Calculations on TiPd₂NiGe₂ (P4̄m2) with DFT-PBEsol yield a ΔH_f of -0.38 eV atom⁻¹.

With DFT-PBEsol, we obtain for AuCo₅Sn₆ (P3̄m1) a ΔH_f of -0.11 eV atom⁻¹.

With DFT-r2SCAN, we obtain for UNi₄Al (F4̄3m) a DOS near E_F (about ±0.2 eV) of 1.177 states/eV per atom.

Calculations on IrSbTe (Pmn2₁) with DFT-PBEsol yield a bulk modulus K of 131 GPa.

Calculations on AgPd₂Zn (P4/mmm) (P4/mmm starting geometry) with DFT (LDA) (remark: doubtful) yield an avg. Fermi velocity v_F of 9.469 10⁵ m/s.

With DFT-r2SCAN, we obtain for La2O3 (Pnma) (+0.5% biaxial strain in the (100) plane) an electron effective mass m* of 0.83 m_0.

Calculations on VCoCd₂ (P4/mmm) with DFT-r2SCAN yield a net spin moment of 0.42 μB/atom.

Calculations on Cu₃AuS₂ (R32) (uniaxial strain ε = +4.5% along [0001]) with LMBJ yield a calculated bandgap energy of 1.54 eV.

With DFT-PBEsol, we obtain for Co₆Li₂CdSi₃ (Cmmm) a lowest zone-center optical phonon frequency (negative if imaginary) of 124.3 cm^-1.

With r²SCAN+D3(BJ), we obtain for WMo₃S₄Te₄ (P6̄m2) a ΔH_f of -0.58 eV atom⁻¹.

Calculations on Sr2RuAuZn6 (C2/m) with PET-MAD-S 1.6 (machine-learned potential) (remark: doubtful) yield a lowest zone-center optical phonon frequency (negative if imaginary) of 34.96 cm^-1.

With DFT-r2SCAN, we obtain for Ti₃VTe₆ (R3̄) a DOS near E_F (about ±0.2 eV) of 0.459 states/eV per atom, a spin polarization near E_F of 66.91 % and a highest spin moment of any atom of 2.520 Bohr magnetons.

With PET-OMat-S (machine-learned potential), we obtain for Na₃NbS₂Se₂ (Cmm2) a Hill shear modulus of 3.33 GPa, a VRH-averaged elastic modulus E of 8.79 GPa, a polycrystalline Poisson's ratio ν (Hill average) of 0.320, a polycrystalline longitudinal elastic wave velocity v_l of 2.622 km s⁻¹, a transverse elastic wave velocity in the polycrystal of 1.350 km s⁻¹ and a Debye temperature Θ_D from the average sound velocity of 127.9 K.

With DFT-PBEsol, we obtain for WAu₄ (I4/m) a second-order elastic constant C33 of 236.3 GPa, a second-order elastic constant C44 of 44.45 GPa, a polycrystalline Poisson's ratio ν (Hill average) of 0.412, a polycrystalline longitudinal elastic wave velocity v_l of 3.645 km s⁻¹, a transverse elastic wave velocity in the polycrystal of 1.409 km s⁻¹ and a Debye temperature Θ_D from the average sound velocity of 186.5 K.

With MACE-MPA-0 (machine-learned potential), we obtain for HfFeGe (P6₃/mmc) a lowest zone-center optical phonon frequency (negative if imaginary) of -92.84 cm^-1.

With MACE-MPA-0 (machine-learned potential), we obtain for Au₈Zn₂Sn (C2/m) a ΔH_f of -0.11 eV atom⁻¹.

Calculations on Rh2O3(II)-type gallium(III) oxide with DFT-PBEsol yield a ΔH_f of -1.91 eV atom⁻¹. As measured, Ga2O3 (C2/m) has a formation enthalpy of -256 kcal/mol.

With DFT-HSE06, we obtain for Sn₄S₆SeTe (R3m) an atomic volume of 25.3 Å3/atom.

With DFT-HSE06, we obtain for LiBaCoH₆ (F4̄3m) a ΔH_f of -0.42 eV atom⁻¹.

With r²SCAN+rVV10, we obtain for SnGe2C (P3m1) a length of lattice vector a of 3.887 Å, a lattice constant c of 12.78 Å, a D_calc of 5.479 g cm⁻³ and an average nearest-neighbor distance ⟨d_NN⟩ of 2.231 Å.

Calculations on Ni (Fm-3m) with DFT-PBEsol yield a bulk modulus K of 227 GPa. Experimentally, it has a bulk modulus of 177 GPa (298 K).

Calculations on Zr₆CSb (R3̄) with r²SCAN+SOC yield a DOS near E_F (about ±0.2 eV) of 0.526 states/eV per atom.

Calculations on LaPbBi₂ (P4/mmm) with DFT-PBEsol (remark: doubtful) yield a DOS near E_F (about ±0.2 eV) of 0.599 states/eV per atom and an avg. Fermi velocity v_F of 6.942 10⁵ m/s.

With SCAN, we obtain for MgTiIrGa (F4̄3m) a ΔH_f of -0.73 eV atom⁻¹.

Calculations on COTe (R3m) with r²SCAN+D3(BJ) yield an atomic volume of 27.5 Å3/atom.

With MACE-MPA-0 (machine-learned potential), we obtain for IrCu₄Ag (P3m1) a ΔH_f of 0.13 eV atom⁻¹.

Calculations on Mn₅Ge (R32) with optB88-vdW (remark: not the ground state; doubtful) yield an atomic volume of 11.4 Å3/atom.

Calculations on ordered Cd₀.₅Mg₀.₅Se (P3m1) with DFT-r2SCAN yield a directionally averaged hole effective mass (harmonic mean) of 0.512 m_0.

With SevenNet-0 (machine-learned potential), we obtain for Ta₂CrWN₂ (P2₁/m) a bulk modulus K of 269 GPa.

Calculations on C₂F₆Hg₂O₆S₂ (P1̄) (at a pressure of 6 GPa) with HSE06+D3(BJ) yield a calculated bandgap energy of 4.75 eV.

With DFT-PBEsol, we obtain for Sc₄PtNi₂Ge (R3̄m) a bulk modulus K of 121 GPa.

With SCAN+rVV10, we obtain for NaAlSe₂ (I4̄2d) (uniaxial strain ε = +1.6% along [110]) a directionally averaged hole effective mass (harmonic mean) of 0.634 m_0.